Simulation summary

| crystal | symmetry | system | method | remark | result |
|---|---|---|---|---|---|
| InGaZnO4 | P2/m | Hf on In's site next to a vacancy of In, with its cations ordered, in its lowest form at each charge | DD-r2SCAN | not checked against measurements | ΔV_rel (q = -2, E_F = E_V) -0.1 Å^3; charge-state -2 relaxation volume, Fermi level pinned to the conduction band edge -7.4 Å^3; ∂E^f/∂ε_biax, (001) plane, tensile ε > 0, q = -2, E_F = VBM 4 meV/%; strain sensitivity of the charged-state formation energy at the VBM, q = -2, uniaxial tensile stress along [100], signed per unit tensile strain 11 meV/% |
| α-cristobalite SiO2(101) surface with 4.9 NH2 groups per nm² | - | inhibitor layer of butanethiol (bound by BuSH + NH2* → C4H9S* + NH3), 1.63 nm² cell | optB88-vdW//r2SCAN+rVV10 | r2SCAN+rVV10 missed its lab check on layers' densities and losses; the slab has a lower form; this layer may not form | saturation coverage θ_sat (filled until no sites remain or further molecules gain over 0.5 eV less than the first) 4.9 molecules per nm² |